Computed values

| compound | symmetry | theory | result |
|---|---|---|---|
| LiNi2FeO4 | Cmmm, no. 65 | r2SCAN+U | magnetic moment 0.62 Bohr magnetons per atom |
| NiPd3O6 | Immm | r2SCAN+U | formation energy per atom -0.70 eV atom⁻¹ |
| KCu2F4 | P-1, no. 2 | r2SCAN+rVV10 | mean atomic volume 15.0 Å^3/atom |
| FeCoOsGe | F-43m, no. 216 | r²SCAN | theoretical density 12.31 g/cm3; E_coh 5.38 eV atom⁻¹; D(E_F) 0.188 per eV per atom |
| BaCuZnAs2 | I-4m2 | r²SCAN | modulus of elasticity in shear 24 GPa; E-modulus 64 GPa |
| RbCd4As3 | R-3m, no. 166 | r²SCAN | theoretical density 5.77 g/cm3; ΔE vs. competing phases -12 meV per atom; E_coh 2.06 eV atom⁻¹; D(E_F) 0.01 per eV per atom |
| NdAsO4 | I41/amd, no. 141 | r²SCAN | mean atomic volume 14.3 Å^3/atom |
| InBS3 | R-3c, no. 167 | HSE | calculated minimum direct band gap 1.53 eV |